When thulium-doped tetragonal HfO2 (space group P42/nmc) with Tm on 6.25% of its cation sites and compensating vacancies on 1.56% of its O sites (stress-free, one quasi-random Hf30Tm2O63 cell) is calculated with HSE06 on r2SCAN+rVV10 geometries (remark: not checked against measurements; 4f levels left out), the theoretical band gap (counting any defect levels) is 6.05 eV.

We ran ωB97M-V/SMD//B3LYP-D4 on the intermediate in the aqueous cleavage of the Ge-Ge bond of Ge(OH)2-Ge on an edge of a ten-atom cage cut from germanium and capped with H, as on a (100) face (a cluster model of germanium) by water (3 further explicit waters, in pure water, direct path with no adduct; at this point: with the bond broken and a new group on the center) and found that its IAO partial charge of the central Ge is 1.33 e and its IAO partial charge of the leaving germanium atom is -0.40 e.

When a substitutional iron impurity at the yttrium site (FeY) in trigonal YOF is calculated with r²SCAN, the unpaired electron count at charge -3 is 2, the local magnetic moment on the Fe atom in charge state +3, within its PAW sphere is 1.44 μB, the local magnetic moment on the Fe atom in charge state +2, within its PAW sphere is 2.34 μB, the local magnetic moment on the Fe atom in charge state +1, within its PAW sphere is 3.28 μB, the local magnetic moment on the Fe atom in charge state 0, within its PAW sphere is 4.03 μB and the local magnetic moment on the Fe atom in charge state -1, within its PAW sphere is 3.59 μB.

When an O atom (neighbours In at 2.07 Å (which has 5 O), In at 2.19 Å (5 O), In at 2.24 Å (5 O), In at 2.46 Å (6 O); 2.88 Å from the defect) at an O vacancy holding one H (charge +1; as H on metal; the missing O was bonded to 4 In; nearest metals In at 2.2 Å, In at 2.3 Å, In at 2.3 Å, In at 2.6 Å and In at 3.9 Å) in amorphous In2O3 is calculated with HSE06 on r2SCAN geometries (remark: such values missed their lab check; a learned potential made the glass), the C_Q (e²qQ/h) of ¹⁷O is 2.23 MHz and the asymmetry ηQ of the quadrupole coupling tensor is 0.17.

When polar Pca2₁ ZrO2 with cation-site fractions of 3.12% Ge and 3.12% Sn (stress-free, one quasi-random Zr30GeSnO64 cell, single domain, axis 1 the long one and 3 along the polarization as counted from fluorite) is calculated with r²SCAN (remark: not checked against measurements), the elastic stiffness C11 is 287 GPa, the elastic stiffness C22 is 368 GPa, the elastic stiffness C33 is 373 GPa, the elastic stiffness C23 is 122 GPa, the elastic stiffness C13 is 79 GPa and the elastic stiffness C12 is 106 GPa.

We ran RPBE//r2SCAN+rVV10 on the reaction Al(CH3)3(g) → Al(CH3)2* + CH3* (dissociative adsorption; Al(CH3)2 goes to the C atom and CH3 to the Si atom) at an atom of a step's edge and a top atom bonded to it (bare C and bare Si) on stepped 4H-SiC(0001) surface with bilayer steps, H-terminated except at the reaction site (2.62 nm² cell) (remark: not checked against measurements) and found that its adsorption energy before reaction (negative if bound) is 0.21 eV.

When perovskite SrHfO3:Mg,W (1 Mg_Hf + 1 W_Hf per 8 f.u.) (lowest arrangement found, stress-free, space group P-1, pseudocubic axes a ≤ b ≤ c) is calculated with PBEsol on r2SCAN+rVV10 geometries (remark: this method missed its lab check), the optical dielectric constant along the a axis is 4.53, the relative permittivity at optical frequencies for E ∥ b is 4.55 and the high-frequency dielectric constant along c is 4.51.

When Ti diffusion along the Σ19 (331)[1-10] symmetric tilt grain boundary in fcc Al is calculated with GGA-PBEsol (remark: the same calculation in r2SCAN missed its lab check), the Em of the Ti–vacancy complex on Al sites, ∥ [1-10] is 1.14 eV, the Em of the Ti–vacancy complex on Al sites, ∥ [11-6] is 1.29 eV, the migration activation energy Em of interstitial(cy) Ti parallel to [1-10] is 0.80 eV and the migration activation energy Em of interstitial(cy) Ti parallel to [11-6] is 1.18 eV.

We ran harmonic transition-state theory on rev-vdW-DF2 on the reaction Cu(acac)2* → Cu(CH3C(O)CHC(CH2)O)(acac)* + H* on Al/Cu-terminated η2-CuAl(001) (axes b < c < a) (acac: acetylacetonate) (remark: this method missed its lab check on barriers; it probably has a faster way to split) and found that its base-10 logarithm of the forward reaction rate constant in s⁻¹ at 200 °C is 5.2, its base-10 logarithm of the forward reaction rate constant in s⁻¹ at 300 °C is 6.2, its base-10 logarithm of the forward reaction rate constant in s⁻¹ at 400 °C is 7.0, its common logarithm of the rate constant of the back reaction in s⁻¹ per site, at 300 °C and unit coverages is 0.6 and its log10 of the reactive sticking coefficient at 300 °C is 0.0.

We ran r²SCAN on a Zn atom (bonded to 4 O; to 5 O without the defect; 2.24 Å from the defect) at an O vacancy (charge +2; the missing O was bonded to 1 In and 3 Zn; nearest metals Zn at 2.2 Å, In at 2.3 Å, Zn at 2.3 Å, Zn at 2.5 Å and Zn at 3.3 Å) in amorphous indium-zinc oxide (1:5 In:Zn) (remark: not checked against measurements; a learned potential made the glass; without the cell's charged background, about 0.2 eV higher per unit of positive charge; with the core hole its sign may differ) and found that its initial-state Zn 1s core-level shift (CLS) from the mean Zn binding energy in the defect-free film is 0.27 eV and its initial-state ΔBE(Zn 1s) vs. the same atom without the defect is 0.68 eV.

We ran r2SCAN with semicore states on an O atom (bonded to 2 In and 2 Zn at 2.01 to 2.19 Å) in amorphous indium-zinc oxide (1:1 In:Zn) (defect-free, quenched sample 7) (remark: such values missed their lab check; a learned potential made the glass) and found that its C_Q (e²qQ/h) of ¹⁷O is 1.70 MHz.

We ran LAK on r2SCAN geometries on an O atom (bonded to 2 Ga and 1 Zn; 2.89 Å from the defect) at an O vacancy holding two H (charge 0; as two H on metals; the missing O was bonded to 2 Ga and 1 Zn; nearest metals Ga at 1.7 Å, Zn at 1.8 Å, Ga at 2.1 Å, Ga at 3.0 Å and Ga at 3.3 Å) in amorphous gallium-zinc oxide (2:1 Ga:Zn) (remark: such values missed their lab check; a learned potential made the glass) and found that its C_Q (e²qQ/h) of ¹⁷O is 4.45 MHz.

We ran LAK ΔSCF on r2SCAN geometries on a Zn atom (neighbours O at 1.91, 1.99 and 2.05 Å; H at 1.69 Å; nearest metal Ga at 2.89 Å; 1.69 Å from the defect) at an O vacancy holding one H (charge -1; as H on metal; the missing O was bonded to 1 Ga and 3 Zn; nearest metals Ga at 1.6 Å, Zn at 1.7 Å, Zn at 2.1 Å, Zn at 2.2 Å and Zn at 3.0 Å) in amorphous gallium-zinc oxide (1:5 Ga:Zn) (remark: not checked against measurements; a learned potential made the glass; it may ionize in a larger cell; metals trap two of the electrons, and in HSE06 such forms are almost never as stable as charge +1; without the cell's charged background, about 0.2 eV higher per unit of positive charge) and found that its Zn 2p core-level binding energy shift relative to the Zn average in the defect-free film is 0.24 eV.

When the OH⁻-induced splitting of the Si–N bond of the water-solvated silicon nitride cluster Si(NH2)2(OH)-NHSiH3 (4 further explicit waters, etchant at 1 mol/L, associative path) is calculated with B3LYP-D4/C-PCM (remark: this method missed its lab check; ωB97M-V's Si-N barriers are far below those from measured etch rates), the Gibbs energy change at 25 °C on going from the structure at the foot of the ωB97M-V barrier to the one at its top is 66.1 kJ mol⁻¹.

When RP-phase Sr4Zr3O10 ((001) film at -2% biaxial strain, space group P21/c, the ideal Ruddlesden-Popper cell's axes a ≤ b) is calculated with GGA-PBEsol (remark: not checked against measurements; the Ruddlesden-Popper cell can't hold tilts that may lower it), the unit-cell edge length a is 4.018 Å, the unit cell parameter b is 4.018 Å, the unit-cell edge length c is 29.520 Å, the volume per f.u. is 238.31 Å³, the average cation–anion–cation bond angle between linked octahedra is 154.8 degrees and the greatest deviation of any interaxial angle from 90° is 0.3 degrees.

When an O atom (of a hydroxyl; neighbours In at 2.25 Å (which has 6 O), In at 2.36 Å (6 O), In at 2.37 Å (4 O); H at 0.999 Å; 1.0 Å from the defect) at interstitial H (charge -1; as a hydroxyl; nearest metals In at 2.6 Å, In at 2.6 Å, In at 2.7 Å, Ga at 3.1 Å and In at 3.1 Å) in amorphous multicomponent oxide with In, Ga and Zn cations in a mole ratio of 4:1:1 is calculated with r2SCAN ΔSCF (remark: a learned potential made the glass; metals trap two of the electrons, and in HSE06 such forms are almost never as stable as charge +1; includes a lasting rearrangement of the glass; without the cell's charged background, about 0.2 eV higher per unit of positive charge), the O 1s core-level binding energy shift relative to the O average in the defect-free film is 1.39 eV.